Q: What does SevenNet-0 (machine-learned potential) give for a Re atom occupying an Ir lattice site (Re_Ir) in rutile IrO₂ (on 1 of 8 sublattice sites)?
A: The substitution energy E_sub is -2.1 eV.

Task: estimate the MS-B86bl result for Sb substituting for S in Sc2CS (space group P63/mmc) (1 in 8).
Answer: average DOS within approximately ±0.4 eV of the Fermi level 0.117 states/eV per atom

Q: What does SevenNet-l3i5 (machine-learned potential) give for the neutral Li interstitial (Liᵢ) in SnSi₄Ge₅ (space group R3m) (30-atom cell, chemical potentials of the pure elements)?
A: The E_f is -0.1 eV.

Task: estimate the hybrid DFT (HSE06) result for a F atom occupying an O lattice site (F_O) in FeRuBa₂O₆ (space group Fm-3m) (on 1 of 24 sublattice sites) (remark: not the ground state; doubtful: the cells may be in different spin or electronic states, so their differences needn't come from the stated change).
Answer: cell spin magnetic moment 31 μ_B

Q: What does DFT (r2SCAN) give for a Zn atom occupying a Ge lattice site (Zn_Ge) in Co₂SrGeP (space group I4mm) (on 1 of 5 sublattice sites)?
A: The substitution energy E_sub is 0.8 eV.

Task: estimate the OFR2 result for a Rb atom occupying a Ba lattice site (Rb_Ba) (12-fold site) in IrSr₆Ba₈ (space group R-3) (on 1 of 16 sublattice sites).
Answer: average DOS within approximately ±0.4 eV of the Fermi level 1.307 states/eV per atom

Q: What does DFT (r2SCAN) give for Au₄Y₂Mg₃(10-10) surface (space group P-3m1) (thickness t = 16.4 Å) (remark: doubtful: the cells may differ in a second way, such as a distortion that only some of them made, so their differences needn't come from the stated change)?
A: The mean distance to the closest neighbouring atom is 2.814 Å, the separation of the film's two opposite outermost atomic planes is 14.34 Å and the shortest interatomic contact is 2.715 Å.

Q: What does EAM (force field) give for Ni5Cu6 (space group C2/m)?
A: The compression modulus is 134 GPa.